Simulation summary

Fm-3m RbF(100) on I-4 ZnAl2Se4(100) | r2SCAN+rVV10 with HSE06 band edges | barrier height for holes going from RbF to ZnAl2Se4 -0.0662 eV | barrier height for electrons going from ZnAl2Se4 to RbF 4.45 eV
P42/mnm TiO2(110) grown on P-1 In4Sn3O12(01-1) | r2SCAN+rVV10 with HSE06 band edges | barrier height for holes going from TiO2 to In4Sn3O12 0.162 eV | barrier height for electrons going from In4Sn3O12 to TiO2 0.756 eV
Ti6Ga3C2 in P63/mcm | DFT (r2SCAN) | net magnetic moment μ 0.00 μB/atom
Fm-3m BaF2(110)/Fm-3m HfO2(110) junction | r2SCAN+rVV10 | work of separation 1.09 J m-2 | shortest nearest-neighbor distance across the interface 2.12 Å | interfacial dipole energy -2.23 eV
I-42m Cu2CdGeSe4(001) grown on Pm-3m ScF3(100) | r2SCAN+rVV10 with HSE06 band edges | barrier height for holes going from Cu2CdGeSe4 to ScF3 6.48 eV | barrier height for electrons going from ScF3 to Cu2CdGeSe4 -1.49 eV
HfMoC2 in P63/mmc | DFT (r2SCAN) | mean atomic volume 11.2 Å3/atom
Fm-3m LiI(100) grown on I-42d AgGaS2(101) | r2SCAN+rVV10 with HSE06 band edges | barrier height for holes going from LiI to AgGaS2 -0.497 eV | barrier height for electrons going from AgGaS2 to LiI 2.20 eV
InxGa1−xAs (x = 0.625)/In0.4375Al0.125Ga0.4375As heterojunction, (001) orientation, at the in-plane lattice constant of InP | HSE06 + spin-orbit coupling | barrier height for electrons going from In0.625Ga0.375As to In0.4375Al0.125Ga0.4375As 0.238 eV | barrier height for holes going from In0.625Ga0.375As to In0.4375Al0.125Ga0.4375As 0.0640 eV | theoretical Eg(In0.625Ga0.375As) 0.536 eV | theoretical Eg(In0.4375Al0.125Ga0.4375As) 0.837 eV
Im-3m Fe(100)/Pm-3m KZnF3(100) junction | r2SCAN+rVV10 | shortest nearest-neighbor distance across the interface 2.12 Å | interfacial dipole energy -0.166 eV
I41md TaAs(103)/Fm-3m CdF2(111) junction | r2SCAN+rVV10 | shortest nearest-neighbor distance across the interface 2.04 Å | interfacial dipole energy 0.134 eV
I-4 Ni3P(100) on Fm-3m MgO(100), fit 2 | r2SCAN+rVV10 with HSE06 band edges (remark: this method failed a lab check: a barrier's change between two metals on one substrate) | Schottky barrier to the conduction band 3.31 eV | Schottky barrier to the valence band 3.38 eV
Fm-3m CdF2(110) on Pbam Ca2SnO4(101), fit 2 | r2SCAN+rVV10 with HSE06 band edges | barrier height for holes going from CdF2 to Ca2SnO4 -2.50 eV | barrier height for electrons going from Ca2SnO4 to CdF2 -1.75 eV
Fm-3m LaSb(100)/P42/mnm SnO2(100) junction, lattice match 3 | r2SCAN+rVV10 | shortest nearest-neighbor distance across the interface 2.25 Å | interfacial dipole energy -2.24 eV
Im-3m V(100)/Fm-3m TiC(100) junction, lattice match 2 | r2SCAN+rVV10 | work of separation 3.59 J m-2 | shortest nearest-neighbor distance across the interface 2.06 Å | Φ(V) − Φ(TiC) -0.838 eV
Fm-3m SrF2(111) grown on P-421m BaS3(101) | r2SCAN+rVV10 with HSE06 band edges | barrier height for holes going from SrF2 to BaS3 -4.67 eV | barrier height for electrons going from BaS3 to SrF2 1.95 eV
SrBeSiO4 in P4122, (111)-oriented surface | DFT (r2SCAN) (remark: may be polar) | surface energy 1.13 J m-2
indium tellurate in P321 | hybrid DFT (HSE06) | theoretical energy gap 3.09 eV
Fm-3m KBr(110)/I-42d ZnSnSb2(110) junction, lattice match 2 | r2SCAN+rVV10 | work of separation 0.441 J m-2 | shortest nearest-neighbor distance across the interface 2.89 Å | interfacial dipole energy -1.45 eV
Fm-3m CaS(100) with a Pm-3m NbRh3(110) overlayer, lattice match 2 | r2SCAN+rVV10 with HSE06 band edges (remark: this method failed a lab check: a barrier's change between two metals on one substrate) | Schottky barrier to the conduction band 0.603 eV | Schottky barrier to the valence band 2.79 eV
R-3m Sb(0001)/P-3m1 CaI2(0001) junction | r2SCAN+rVV10 (remark: this method failed a lab check: work of separation) | work of separation 0.217 J m-2
Fm-3m SrS(100)/P-3m1 BaMg2P2(10-11) junction | r2SCAN+rVV10 | work of separation 0.864 J m-2 | shortest nearest-neighbor distance across the interface 2.53 Å | interfacial dipole energy -0.254 eV
Im-3m Cr(100) on R3m GeTe(11-20) | r2SCAN+rVV10 (remark: this method failed a lab check: work of separation) | work of separation 2.29 J m-2
F-43m BAs(110) with a P63/mmc La(0001) overlayer | r2SCAN+rVV10 with HSE06 band edges (remark: this method failed a lab check: a barrier's change between two metals on one substrate) | Schottky barrier to the conduction band 1.38 eV | Schottky barrier to the valence band 0.372 eV
R-3c Al2O3(01-12) with a R-3m PtCoO2(0001) overlayer, lattice match 3 | r2SCAN+rVV10 with HSE06 band edges (remark: this method failed a lab check: a barrier's change between two metals on one substrate) | Schottky barrier to the conduction band 4.63 eV | Schottky barrier to the valence band 3.56 eV